Computed values

Formula; Symmetry; System; Method; Remark; Result
Ag7In3; #2; neutral vacancy on the Ag sublattice (site 4 of 4), indium-rich, 30 atoms/cell; r2SCAN+D3(BJ); -; ΔEf 0.57 eV
scheelite-type CsTcO4(001); #88; t_film = 3.5 Å; MACE-MPA-0 (machine-learned potential); doubtful; surface energy per unit area 0.21 J/m2
MnGaGe; #129; Sn-for-Ge substitution, substituted fraction x = 1/8; MACE-MPA-0 (machine-learned potential); -; energy of substitution 0.59 eV
SrZn3; #12; -; DFT-r2SCAN; -; enthalpy of formation -0.20 eV per atom
VZnGa2(100); #119; t_film = 9.1 Å; DFT-PBEsol; -; total magnetic moment per atom 0.13 μB per atom
HfZrCS; #187; neutral vacancy on the S sublattice (next to 6 Zr), 32-atom supercell, referenced to the pure elements; DFT-PBEsol; -; ΔEf 4.33 eV
ordered Sc2Si1.5Ge0.5O7; #166; -; DFT-r2SCAN; -; "strong-absorption edge at α = 10 × 10⁴ cm⁻¹ 5.190 eV; power reflection coefficient at 589 nm 12.20 %; index of refraction at 589 nm 2.074; imaginary refractive index (589 nm) 0.000; index of refraction at 193 nm 2.387; imaginary refractive index (193 nm) 0.974"
Sr2CaIr; #62; -; r2SCAN+SOC; -; atomic volume 33.6 Å^3/atom